[harmonic transition-state theory on RPBE//rev-vdW-DF2] elementary step N2H4* → NH2NH* + H* over Ru(10-15) in the presence of 1.8 adsorbed PhEt molecules per nm², 1.69 nm² cell, PhEt: ethylbenzene (remark: any barrier to entering the layer is left out): log10 of the probability of reaction per impinging gas molecule at 300 °C, provided the layer does not block it = -2.6
[harmonic transition-state theory on optB88-vdW//rev-vdW-DF2] the reaction Ir(EtCp)(chd)* → Ir(cyclo[CH2CHCHCHCHCH])(EtCp)* + H* on Ir(211) precovered with 7.7 O per nm², 1.82 nm² cell, chd: 1,3-cyclohexadiene (remark: the same calculation in rev-vdW-DF2 missed its lab check on clean surfaces' barriers; a lower path may have been missed; may be too fast, as any rise to the separated fragments isn't counted): log10 of the probability of reaction per impinging gas molecule at 300 °C, provided the layer does not block it = 0.0
[harmonic transition-state theory on rev-vdW-DF2] elementary step Si2H6* → SiH3SiH2* + H* on Br-covered Mo(110) with 3.6 preadsorbed Br atoms per nm², A = 1.12 nm² (remark: this method missed its lab check on clean surfaces' barriers; may be too fast, as any rise to the separated fragments isn't counted; a reactant or product has no intact minimum; further bonds break past the saddle): log10 of the probability of reaction per impinging gas molecule at 300 °C, provided the layer does not block it = 0.0
[harmonic transition-state theory on optB88-vdW//rev-vdW-DF2] reaction Ti(CH3)2Cp2* → Ti(CH3)2(Cp)* + (Cp)* on Si-terminated C54-TiSi2(111) precovered with 13.2 H per nm², A = 1.82 nm² (remark: the same calculation in rev-vdW-DF2 missed its lab check on clean surfaces' barriers; the layer has a lower arrangement that the search missed; the surface itself rearranges; counts from the reactant's rearranged layer; the top may be too high, as its layer is in a higher form than the reactant's; the search may have missed a lower arrangement of the layer; may include a further rebuilding of the surface; a lower path may have been missed; may be too fast, as any rise to the separated fragments isn't counted): log10 of the probability of reaction per impinging gas molecule at 300 °C, provided the layer does not block it = -14.1
[harmonic transition-state theory on rev-vdW-DF2] the reaction Rh(hfac)(CO)2* → Rh(CO)2* + hfac* on Rh(111) precovered with 10.2 Si per nm², 1.57 nm² cell, hfac: hexafluoroacetylacetonate (remark: this method missed its lab check on clean surfaces' barriers; may be too fast, as any rise to the separated fragments isn't counted): log10 of the reactive sticking coefficient at 300 °C = 0.0
[harmonic transition-state theory on RPBE//rev-vdW-DF2] the reaction SiH3N(CH3)2* → N(CH3)2* + SiH3* on Si-terminated CoSi2(111) precovered with 9.0 Cl per nm², 1.12 nm² cell (remark: the surface itself rearranges; the layer rearranges into a higher form than its reference, and a lower one may exist; may include a further rebuilding of the surface; a lower path may have been missed; no saddle, and the path may rise further; may be too fast, as any rise to the separated fragments isn't counted): log10 of the probability of reaction per impinging gas molecule at 300 °C, provided the layer does not block it = -30.5
[harmonic transition-state theory on r²SCAN+rVV10//rev-vdW-DF2] reaction Ni(CH2CHCH2)(Cp)* → Ni(cyclo[CCHCHCHCH])(CH2CHCH2)* + H* on Ni/Si-terminated NiSi(111) precovered with 3.5 CH3 per nm², A = 1.16 nm² (remark: the same calculation in rev-vdW-DF2 missed its lab check on clean surfaces' barriers; the barrier may be far too high, as the path may not begin at the reactant's lowest pose; the layer rearranges into a higher form than its reference, and a lower one may exist; may be too fast, as any rise to the separated fragments isn't counted): log10 of the probability of reaction per impinging gas molecule at 300 °C, provided the layer does not block it = -4.5
[harmonic transition-state theory on optB88-vdW//rev-vdW-DF2] the reaction SiCl4* → SiCl3* + Cl* on Co/Si-terminated CoSi(100) precovered with 0.6 iPr-dad per nm², 1.56 nm² cell, iPr-dad: 1,4-diisopropyl-1,4-diazabutadiene (remark: the same calculation in rev-vdW-DF2 missed its lab check on clean surfaces' barriers; any barrier to entering the layer is left out; DFT didn't follow the whole path; may be too fast, as any rise to the separated fragments isn't counted): log10 of the probability of reaction per impinging gas molecule at 300 °C, provided the layer does not block it = -0.1
[harmonic transition-state theory on optB88-vdW//rev-vdW-DF2] the reaction AlCl3* → AlCl2* + Cl* on Al-terminated Al3Ta(110) precovered with 8.6 CH3 per nm², 1.4 nm² cell (remark: the same calculation in rev-vdW-DF2 missed its lab check on clean surfaces' barriers; the layer has a lower arrangement that the search missed; any barrier to entering the layer is left out; no saddle was found on the path; may be too fast, as any rise to the separated fragments isn't counted): log10 of the probability of reaction per impinging gas molecule at 300 °C, provided the layer does not block it = -15.2
[harmonic transition-state theory on r²SCAN+rVV10//rev-vdW-DF2] the reaction SiHCl3* → SiCl3* + H* on Si-terminated Mo3Si(110) precovered with 3.7 N(CH3)2 per nm², 1.35 nm² cell (remark: the same calculation in rev-vdW-DF2 missed its lab check on clean surfaces' barriers; the layer rearranges into a higher form than its reference, and a lower one may exist; the search may have missed a lower arrangement of the layer; any barrier to entering the layer is left out; may be too fast, as any rise to the separated fragments isn't counted): log10 of the probability of reaction per impinging gas molecule at 300 °C, provided the layer does not block it = -5.5